| formula | space group | case | functional | remark | electron affinity [eV] |
|---|---|---|---|---|---|
| La6PtSe5 | C2/m | (010) surface, 6.4 Å film | r²SCAN | - | 2.58 |
| C1 S1 Sc2(11-20) | P63/mmc, hexagonal | 3.4 Å thick film | r²SCAN+rVV10 | - | 2.71 |
| Ca2 O6 Pb1 Sn1 | - | (010)-oriented film, thickness ≈ 12 Å, indices referred to the ordered cell, Se substituted for the outermost O | vdW-DF2 | - | 5.84 |
| Bi1 Sb1 Sc2 Te6 | - | two-dimensional (2D) nanosheet | LDA | doubtful | 4.87 |
| ordered PbSe0.5Te0.5(010) | C2/m, monoclinic | 4.4 Å thick film | GGA-PBEsol | - | 3.51 |
| Ag1 Ba1 Na1 Se4 Sn1(100) | I-4, tetragonal | 3.7 Å thick film | GGA-PBEsol | - | 3.91 |
| ordered In0.2Ga0.2Al0.6P(100) | Imm2, orthorhombic | 7.8 Å thick film | sX-LDA | - | 4.30 |
| CsRb2MgBr5 | Immm | (100) surface, 7.9 Å film | r²SCAN | - | 1.66 |
| Au2 S4 Sn1 Sr1(010) | I222, orthorhombic | 15.2 Å thick film | GGA-PBEsol | - | 4.25 |
| PbAt2 | R-3m | sheet, 2 layers | r²SCAN+rVV10 | - | 3.80 |
| Ge4 Si1 Sn1(100) | I-4m2, tetragonal | d_slab = 8.2 Å, hydrogen termination | LAK | - | 3.22 |
| CaNi2O5 | Pmmn | (100) surface, 5.4 Å film | HSE | - | 3.54 |